| compound | symmetry | system | theory | linear thermal expansion at 300 K in dynamics under a universal potential [10⁻⁶/K] |
|---|---|---|---|---|
| monoclinic LiGaSnF6 | Pc | temperature: 800 | PET-MAD, by classical dynamics at 300 K | 24.6 |
| tetragonal ScNbGe | P4/nmm | temperature: 1600 | PET-OMat, by classical dynamics at 300 K | 10.8 |
| tetragonal UPt2GaSi | P4/nmm | temperature: 1200 | PET-OMat, by classical dynamics at 300 K | 15.1 |